When TaTi3Si4 [Pmm2] (on the lattice of ZrTi3Si4) is calculated with DFT (PBEsol), the mean distance to the closest neighbouring atom is 2.613 Å and the average distance from the Ta site to its 12 nearest neighbors is 2.808 Å. When Zr2VW3 [Cmmm] (on the lattice of Ta2VW3) is calculated with DFT (PBEsol), the mean distance to the closest neighbouring atom is 2.642 Å and the average distance from the Zr site to its 8 nearest neighbors is 2.788 Å. We ran DFT (PBE) on gallium antimonide [F-43m, no. 216] (on the lattice of InSb) and found that its mean distance to the closest neighbouring atom is 2.873 Å and its average distance from the Ga site to its 4 nearest neighbors is 2.873 Å. When a two-dimensional (2D) nanosheet of Sn3PbO4 (-1.6% uniaxial strain in its plane, at right angles to a shortest lattice vector) is calculated with DFT (PBEsol), the mean distance to the closest neighbouring atom is 2.214 Å, the thickness d from the bottommost to the topmost atom is 2.465 Å, the min. Pb–1NN distance is 2.320 Å, the longest center-to-vertex distance in the Pb coordination polyhedron is 2.320 Å and the lateral strain ε_lat (in-plane) is 0.016 %. When Sr3ZrTi2O9 [P4/mmm, no. 123] (on the lattice of Ba3ZrTi2O9) is calculated with DFT (PBEsol), the mean distance to the closest neighbouring atom is 2.157 Å and the average distance from the Sr site to its 12 nearest neighbors is 2.871 Å. We ran DFT (PBE) on AuIn2Sn2 [C2/c, no. 15] (+3.6% uniaxial strain along [001], other dimensions held) and found that its mean distance to the closest neighbouring atom is 2.922 Å, its min. Sn–1NN distance is 2.891 Å and its longest center-to-vertex distance in the Sn coordination polyhedron is 3.157 Å. We ran DFT (PBE) on Zr2CN [Pmmm, no. 47] (on the lattice of Nb2CN) and found that its mean distance to the closest neighbouring atom is 2.208 Å and its average distance from the Zr site to its 6 nearest neighbors is 2.228 Å. When Pb3SnS2Se2 [Pmmm, no. 47] (-3% uniaxial strain along [100], other dimensions held) is calculated with DFT (PBE), the mean distance to the closest neighbouring atom is 2.987 Å, the min. Pb–1NN distance is 2.992 Å and the longest center-to-vertex distance in the Pb coordination polyhedron is 3.038 Å.